First-principles data

| Formula | Case | Functional | Remark | C_Q(⁷¹Ga) [MHz] |
|---|---|---|---|---|
| amorphous InGaZnO4 cooled from the melt at 3 K/ps | Ga atom (bonded to 4 O; 3.19 Å from the defect) at interstitial H (charge +1; as a hydroxyl; nearest metals Ga at 2.3 Å, Ga at 2.6 Å, In at 2.8 Å, In at 3.1 Å and In at 3.1 Å) | HSE06 on r2SCAN geometries | such values missed their lab check; a learned potential made the glass | -9.5 |